Zn3Pd2Sc3 (P-62m), (10-10)-oriented surface, thickness t = 6.0 Å by r²SCAN => surface formation energy 1.57 J m-2